Computed values

[DFT-r2SCAN] TbCrSi [P4/nmm] (remark: 4f moments left out): net spin moment = 0.00 μ_B/atom
[DFT-r2SCAN] ScPt4In intermetallic [Amm2, orthorhombic]: net spin moment = 0.00 μ_B/atom
[r²SCAN+rVV10] BeAl2SbAsTe [P3m1]: net spin moment = 0.00 μ_B/atom
[DFT-HSE06] scandium tellurate (Sc2TeO6) [P4_2/mnm, tetragonal]: net spin moment = 0.00 μ_B/atom